Computed values

Within PBE0-D3(BJ), the gas-phase reaction BH2(OH) → BH + H2O (remark: not checked against measurements) is found to have an enthalpy of reaction at 298 K of 505.4 kJ/mol and a reaction entropy ΔSr (298 K, 1 bar) of 130 J/(mol K).